DFT results

Q: What does DFT-r2SCAN give for tetragonal Li2TaNbO6 (I4mm, No. 107) (remark: doubtful: it includes the strain energy of another functional's geometry)?
A: The ΔE_mix vs. P4mm LiNbO3 and P4mm LiTaO3 is 2.681 meV per atom.